{"compound": "tetragonal CdBe₄SSe₄", "space_group": "#119", "method": "r2SCAN", "wavenumber of the lowest-lying optical phonon at the Brillouin zone centre (negative if imaginary) [1/cm]": 49.89}
{"compound": "PdAlSn", "space_group": "F-43m", "method": "HSE06", "wavenumber of the lowest-lying optical phonon at the Brillouin zone centre (negative if imaginary) [1/cm]": 173.5}
{"compound": "Hg3SeTe2", "space_group": "P-4m2", "method": "r2SCAN", "wavenumber of the lowest-lying optical phonon at the Brillouin zone centre (negative if imaginary) [1/cm]": 11.85}
{"compound": "Cu2HgSnSTe2Se", "space_group": "Cm", "method": "PBEsol", "wavenumber of the lowest-lying optical phonon at the Brillouin zone centre (negative if imaginary) [1/cm]": 33.89}